DFT results

Formula	Space group	Theory	Modulus of rigidity [GPa]	Modulus of elasticity [GPa]	lab value
Rb<sub>2</sub>Zr<sub>21</sub>O<sub>6</sub>N<sub>18</sub>	P-62m	r2SCAN	96	243	-
Sc3Ti3BTe2	P-62m	r2SCAN	68	164	-
Ca<sub>4</sub>Bi<sub>6</sub>O<sub>13</sub>	Amm2	r2SCAN	29	76	-
CsSc9Ir8Pt4Al5Te2	P3m1	r2SCAN	49	125	-
Sc<sub>7</sub>In<sub>2</sub>B<sub>10</sub>Bi	P3m1	r2SCAN	85	203	-
BiMgTaO6	P-421m	r2SCAN	82	211	-
Cs2InGaF6	P1	r2SCAN	6	17	-
YAl3C3	Pbca	r2SCAN	146	339	-
FeCo<sub>5</sub>	Cmmm	r2SCAN	109	277	-
Hf<sub>3</sub>TeSe	P4/mmm	r2SCAN+rVV10	48	114	-
Ag2Au3Sc5O10	C2/m	r2SCAN	44	120	-
Ni<sub>2</sub>Ir<sub>3</sub>Ga<sub>3</sub>	R-3m	r2SCAN	96	253	-
MoAg55Al8	P4/mmm	r2SCAN	30	82	-
NaLi<sub>17</sub>O<sub>9</sub>	Imm2	r2SCAN	58	140	-
TlSrHfSbO<sub>6</sub>	F-43m	r2SCAN	106	264	-
RbKCuVSe<sub>4</sub>	F222	r2SCAN	10	25	-
Ag<sub>15</sub>Pt<sub>2</sub>Ir<sub>15</sub>S<sub>32</sub>	P2/m	r2SCAN	30	82	-
Pd<sub>15</sub>Se<sub>2</sub>	Cmmm	r2SCAN	44	120	-
strontium zirconium selenide	Pnma	r2SCAN	33	84	-
Hf<sub>6</sub>OsSb<sub>2</sub>	P-62m	PBEsol	63	164	-
alpha-iron sesquioxide	R-3c	r2SCAN+U	93	243	shear modulus 91 GPa (hematite, 298 K), Young's modulus 200 GPa (hematite, approximate)
ScPtIn	P-62m	r2SCAN	36	99	-
ZrVSi	I4/mmm	r2SCAN	78	198	-
Ba<sub>4</sub>AcIn<sub>2</sub>SnO<sub>10</sub>	P4/mmm	PBEsol	43	113	-
Y4N2Te3	P21/c	r2SCAN	25	67	-
TaSi<sub>4</sub>N<sub>7</sub>	F-43m	r2SCAN	136	343	-
LaAlN<sub>2</sub>	P2<sub>1</sub>/c	r2SCAN	45	119	-
Zr3C2Sb	P63/mmc	r2SCAN	85	217	-
pyrite-type platinum dinitride	-	r2SCAN+rVV10	208	516	-
CaPa<sub>2</sub>CO<sub>4</sub>	R-3m	r2SCAN	71	184	-
NiGa<sub>3</sub>V<sub>4</sub>O<sub>16</sub>	P-1	r2SCAN+U	61	153	-
Cr<sub>4</sub>B<sub>3</sub>N	Cmcm	r2SCAN	212	507	-